DFT results

Na2HgSiS4 [I-42m] (-4.5% uniaxial strain along [110], other dimensions held) was studied in HISS (remark: without LO-TO splitting), where its ω$_{max}$(Γ) equals 579 cm-1.
ordered AlP$_{0.5}$Sb$_{0.5}$ [No. 156] (at 4 gigapascals) was studied in HSE06, where its calculated energy band gap equals 1.1 eV.